Computed values

TiCoSi [P4/nmm], neutral Ti-on-Si antisite, 24-atom cell, from the pure elements
functional: MACE-MPA-0 (machine-learned potential)
formation enthalpy: 2.82 eV

Pb2SSe [P4mm], Cl substituting for S, 1 in 8
functional: PET-MAD-S 1.6 (machine-learned potential)
substitution energy E_sub: -0.45 eV

VTe2 [R3m]
functional: vdW-DF2
remark: doubtful: it includes the strain energy of another functional's geometry
heat of formation: -0.15 eV per atom

hexagonal InZr₄SiC₂(112̄0) surface [P6̄m2, no. 187], 5.0 Å film
functional: PBEsol
E_surf: 2.17 J/m²

orthorhombic TaZn₂N₃(100) surface [Cmc2₁, no. 36], 4.9 Å film
functional: r2SCAN
E_vac − E_CBM: 3.25 eV

tetragonal In₂Pd₄La [I4/mmm, no. 139]
functional: PET-OMat-S (machine-learned potential)
volume: 19.7 Å3/atom

Pt₂Fe, slab cut parallel to the (101̄0) plane, about 13 Å thick, with Ru for the outermost Fe
functional: LDA
net magnetic moment μ: 0.81 μ_B/atom

Ruddlesden–Popper Sr3Ti2O7 [I4/mmm], P substituting for Ti, 1 in 8
functional: r2SCAN
lattice parameter a: 3.881 angstrom
c lattice constant: 20.25 angstrom
mean dopant–neighbour distance over the 6 closest atoms: 1.759 angstrom
change in average atomic volume: -1.521 %